ωB97X-D3(BJ) predicts that the exit-channel complex of the gas-phase TaCl5 + AlH3 → TaHCl4 + AlH2Cl ligand exchange (singlet spin state) has a MBO of the extra Cl–Al bond between the two reactants of 0.70 and a Hirshfeld partial charge summed over the first reactant's atoms of -0.05 e.